Computed values

corundum (aluminum(III) oxide), defect pair of a gallium-for-aluminum substitution and a chlorine-for-oxygen substitution (Ga_Al–Cl_O), charge +2, spin 1/2, about C1 symmetry, nucleus: Al with 6 O at 1.83 to 1.98 Å, 1.94 Å from the atom with the most spin by DD-PBE0 on HSE06 geometries => net spin on the atom (in its Voronoi cell) -0.004 electrons
3C-SiC [F-43m], Ru on Si's site, net spin 1 μB at charge +1 and 0 μB at charge 0 by HSE => mass-weighted displacement ΔQ between the charge states (+1/0) 0.48 amu^½ Å, largest displacement of an atom between the charge states (+1/0) 0.03 Å
the reaction Cu(cyclo[CCHCHCHCH])(P(CH3)3)* → Cu(P(CH3)3)* + cyclo[CCHCHCHCH]* on Al/Cu-terminated θ-CuAl2(101) by rev-vdW-DF2 => Cu-C distance in the transition state (breaking bond) 2.96 Å, magnitude of the transition state's imaginary frequency (rigid slab) 43 cm-1, net Bader charge on the adsorbate in the transition state -1.18 e, zero-point correction to the forward barrier -0.01 eV
HfZrO4 [Pc], La on Hf's site next to Ta on Hf's site, polar orthorhombic phase, Hf and Zr in alternate (001) planes, charge -1, spin 1/2, about C1 symmetry, nucleus: Zr with 7 O at 2.04 to 2.26 Å, 3.45 Å from the atom with the most spin by PBEsol on HSE06 geometries (remark: not checked against measurements; the sign means little, as η is near 1) => quadrupole coupling eQVzz/h of ⁹¹Zr 18.8 MHz
bare tetragonal SrTiO3(001), TiO2-ended, ordered monolayer of the thiol C8H18S (R-SH → RS* + H*, R = octyl, H* on a surface anion), molecular coverage 4.95 nm⁻², 3 per periodic cell by BEEF-vdW on rev-vdW-DF2 geometries (remark: not checked against measurements; protons moved, so the layer isn't quite the equation's product) => reaction energy per molecule (from the uncoated surface and the gas, negative if favourable) -1.22 eV
Si3H8* + Br* ⟶ SiH3SiH2SiH2* + HBr* over the Si-terminated tetragonal-phase MoSi2(112) slab precovered with 6.5 Br atoms per nm², simulation cell of 1.24 nm² in the surface plane by harmonic transition-state theory on rev-vdW-DF2 (remark: this method missed its lab check on clean surfaces' barriers; the surface itself rearranges; the layer has a lower arrangement that the search missed; the barrier may be too high, as the path starts above the reactants' lowest state; the layer rearranges into a higher form than its reference, and a lower one may exist) => log10 of the forward rate constant in s⁻¹ (200 °C, per site at unit coverages) -11.8, log10 of the forward rate constant in s⁻¹ (300 °C, per site at unit coverages) -7.7, log10 of the forward rate constant in s⁻¹ (400 °C, per site at unit coverages) -4.8
gas-phase dissociative ionization e⁻ + SiMe2(OtBu) → SiMe(OtBu) + CH3⁺ + 2 e⁻ by CCSD(T)//ωB97X-D3(BJ) (remark: not checked against measurements) => thermochemical threshold energy at 0 K 11.98 eV
amorphous oxide with a metal composition of In:Ga:Zn = 10:1:1, O atom (bonded to 4 In; 2.85 Å from the defect) at an O vacancy holding one H (charge +1; as H on metal; the missing O was bonded to 2 In and 1 Ga; nearest metals In at 1.8 Å, In at 2.2 Å, Ga at 2.8 Å, In at 3.2 Å and In at 3.6 Å) by HSE06 on r2SCAN geometries (remark: such values missed their lab check; a learned potential made the glass) => quadrupole coupling C_Q of ¹⁷O -2.32 MHz
amorphous oxide with a metal composition of In:Ga:Zn = 2:1:3, O atom (bonded to 2 Ga and 1 Zn; 3.08 Å from the defect) at interstitial H (charge -1; as a hydroxyl; nearest metals Zn at 2.3 Å, Zn at 2.4 Å, Ga at 2.7 Å, Zn at 2.9 Å and Ga at 3.0 Å) by r²SCAN (remark: not checked against measurements; a learned potential made the glass; it may ionize in a larger cell; metals trap two of the electrons, and in HSE06 such forms are almost never as stable as charge +1; without the cell's charged background, about 0.2 eV higher per unit of positive charge; with the core hole its sign may differ) => initial-state O 1s binding-energy shift (relative to its element's mean in the defect-free film) 0.40 eV, initial-state O 1s binding-energy shift (relative to the same atom without the defect) 0.06 eV
H-terminated Si(100)-(2×1) (one H per dimer atom), etch step (*O)(*Si)(*SiH)SiH + HCl(g) → (*O)(*SiH)SiHCl + *SiH (HCl breaking the Si-Si back bond; O inserted in one of its back bonds), periodic slab with a lateral area of 1.18 nm² by HSE06-D3(BJ)//r2SCAN+rVV10 with a ωB97M-V cluster correction (remark: r2SCAN+rVV10 missed its lab check on barriers) => activation barrier (from the adsorbed state) 1.67 eV
the aqueous cleavage of the Si-Ge bond of Si(GeH3)(OH)2-GeH3 (a cluster model of SiGe) by OH⁻, 6 further explicit waters, etchant at 1 mol/L, associative path by ωB97M-V/SMD//B3LYP-D4 (remark: this method missed its lab check; ωB97M-V's barriers for Ge and SiGe are far above those from measured etch rates) => gas-phase electronic part of the Gibbs energy barrier at 25 °C 91.8 kJ/mol, continuum solvation part of the Gibbs energy barrier at 25 °C -22.0 kJ/mol, zero-point part of the Gibbs energy barrier at 25 °C -14.9 kJ/mol, thermal enthalpy part of the Gibbs energy barrier at 25 °C -0.9 kJ/mol, entropic (-TΔS) part of the Gibbs energy barrier at 25 °C 3.4 kJ/mol
bulkward diffusion of O at ε-TaN(10-11) (N termination), 9.5 O/nm² (8/cell), weakest-bound adatom, surface → subsurface (≤ 2.15 Å deep), most stable site of each, rest on the surface by RPBE + harmonic transition-state theory on rescaled rev-vdW-DF2 geometries and vibrations (remark: not checked against measurements; the layer reconstructs the surface, and other reconstructions may be lower; metastable, as a structure with a displaced host atom lies lower; the highest saddle may be that of a move along the surface; the saddle leads to a state with a displaced host atom) => log10 of the rate constant in s⁻¹ (200 °C) -8.8, log10 of the rate constant in s⁻¹ (300 °C) -5.0, log10 of the rate constant in s⁻¹ (400 °C) -2.3
aqueous cleavage of the Hf-O bond of Hf(OH)3-OAl(OH)2(H2O) (a cluster model of doped or mixed HfO2) by F⁻, 3 additional explicit water molecules, 1 M etchant, pathway in which the metal first binds the incoming group by PBE0-D3(BJ)/SMD//B3LYP-D4 (remark: this method missed its lab check; the metal has fewer neighbors than in many solids, so may react far more easily than its film; the metal may hold too few waters; ωB97M-V's barriers on metals are below measured ones; forms with a further bridge, which can be much lower, were left out) => Gibbs energy barrier at 25 °C (largest rise from the reactants or any minimum reached first) 53.0 kJ/mol, log10 of the Eyring rate per bond in s⁻¹ (25 °C, 1 mol/L of etchant) 3.5
rutile tin(IV) oxide [No. 136], defect pair of a tin-site vacancy and a niobium-for-tin substitution (V_Sn–Nb_Sn), charge -2, spin 1/2, about C1 symmetry, nucleus: O with 3 Sn at 2.07 to 2.08 Å, 2.62 Å from the atom with the most spin by PBEsol on HSE06 geometries => isotropic ¹⁷O hyperfine coupling a -8.69 MHz, axial ¹⁷O hyperfine coupling b (A∥ = a + 2b) -18.2 MHz, quadrupole coupling eQVzz/h of ¹⁷O 4.83 MHz, net spin on the atom (in its Voronoi cell) 0.112 electrons
reactant complex of the gas-phase reaction CoCp(CO) + Si(OH)3(Si(OH)3) → Co(Si(OH)3)2Cp(CO), triplet; second reactant: a molecular model of an oxygen vacancy, which is an Si-Si bond; surface modeled: silica by ωB97M-V//ωB97X-D3(BJ) (remark: not checked against measurements) => enthalpy at 298 K relative to the separated reactants -49.5 kJ/mol
orthorhombic titanium disilicide [No. 70], unsupported (010) film with a thickness of 1.24 nm, made, a < b < c, 18 atomic layers thick, both surfaces Si-terminated and cut 0.72 Å above the next Ti layer, ordered F adlayer of 4.9 atoms/nm² on the top surface by RPBE on rescaled r2SCAN geometries (remark: this method missed its lab check on elements' work functions) => work function (mean of the top and bottom faces) 5.01 eV
amorphous In-Ga-Zn oxide (In:Ga:Zn = 1:4:1), O atom (neighbours Ga at 1.84 Å (which has 5 O), Ga at 2.09 Å (6 O), In at 2.20 Å (5 O), Ga at 2.25 Å (4 O); 2.43 Å from the defect) at an O vacancy (charge 0; the missing O was bonded to 3 Ga; nearest metals Ga at 1.5 Å, Ga at 1.7 Å, Ga at 2.3 Å, Ga at 3.1 Å and Zn at 3.1 Å), 1 eV broadening, energy scale calibrated to ZnO's measured peak by LAK with a full core hole on r2SCAN geometries (remark: not checked against measurements; a learned potential made the glass) => peak cross-section of the O K-edge absorption (1st of 4 peaks) 0.89 Mb, peak cross-section of the O K-edge absorption (2nd of 4 peaks) 0.85 Mb, peak cross-section of the O K-edge absorption (3rd of 4 peaks) 0.94 Mb, peak cross-section of the O K-edge absorption (4th of 4 peaks) 0.39 Mb
β-Si3N4(0001) with NH2 and NH coverages of 6.0 and 6.0 nm⁻², band of the antisymmetric N-H stretch of weakly hydrogen-bonded NH2 bonded to Si (5 modes per cell) at the reacting site before the step N-MoF5* + N2H4 → N-MoF4(NHNH2)* + HF (earlier: MoF6 binds at N-H and loses F as HF; one surface proton had also moved), lateral cell size 1.5 nm² by r2SCAN+rVV10 (remark: such values missed their lab check in r2SCAN+rVV10) => harmonic wavenumber (intensity-weighted mean) 3608 cm-1, harmonic wavenumber with D in place of H 2658 cm-1
the reaction Mo(NH3)P(PF3)4* → Mo(NH3)P(PF3)3* + PF3* on Mo/N-terminated β-Mo2N(001) by r2SCAN+rVV10//rev-vdW-DF2 (remark: the same calculation in rev-vdW-DF2 missed its lab check) => activation barrier from the adsorbed reactant 0.99 eV
the reactant complex of the gas-phase silylation CoCl2 + Si2H6 → Co(SiH3)Cl + SiH3Cl, quartet by PW6B95-D3(BJ)//ωB97X-D3(BJ) (remark: not checked against measurements) => enthalpy at 298 K relative to the separated reactants -44.2 kJ/mol
OOH on EtCp-precovered Mo(110) (2.3 EtCp/nm²), simulation cell of 1.75 nm² in the surface plane by r2SCAN+rVV10//rev-vdW-DF2 (remark: the same calculation in rev-vdW-DF2 missed its lab check on clean surfaces; includes a transfer of charge that depends on the cell, and is probably overstated; an adsorbed state may be short-lived; only a state on top of the layer, and a chemisorbed one may have been missed) => formation energy (against H2O(g) and H2(g)) 4.61 eV
a-Ta2O5 with 4.7 OH/nm², reaction O-AlEt2* + H2O → O-AlEt(OH)* + C2H6 (co-reactant's ligand exchange; following O-H* + AlEt3 → O-AlEt2* + C2H6; the grafted Al is bonded to one O and one OH of the surface), 1.27 nm² slab cell by rev-vdW-DF2//r2SCAN+rVV10 (remark: not checked against measurements; one patch of a glass that a learned potential made) => adsorption energy before reaction (negative if bound) -0.75 eV, reaction energy (from the separated reactants to the separated products) -1.42 eV, reaction energy (from the separated reactants to the adsorbed products, before desorption) -1.74 eV, desorption energy of the gaseous product 0.32 eV
[AsO(PO4)(OH)]³⁻ trianion in the aqueous phase, trigonal pyramidal, singlet, ligand bound by 1 phosphoryl O; ligand, in any protonation state: phosphate by ωB97M-V/SMD//B3LYP-D4 with no outer waters => intrinsic atomic orbital charge on As 1.23 e, intrinsic atomic orbital charge on the PO4 ligand -2.46 e, intrinsic atomic orbital charge on the oxo ligand -1.17 e, intrinsic atomic orbital charge on the hydroxide ligand -0.59 e, intrinsic atomic orbital charge on the most positive H 0.361 e
bare GaP(110) surface, recoil ejection of Ga from the surface, Ga bonded to 3 P atoms of the slab and 0.60 Å lower than the highest atom, initial velocity along the outward normal, 1.25 nm² supercell, T = 0 K by r2SCAN molecular dynamics (remark: not checked against measurements) => outward kinetic energy left to the Ga once it has escaped (estimated after a recoil of 7.103 eV) 0.21 eV, outward kinetic energy left to the Ga once it has escaped (estimated after a recoil of 7.494 eV) 0.54 eV, outward kinetic energy left to the Ga once it has escaped (estimated after a recoil of 9.182 eV) 2.19 eV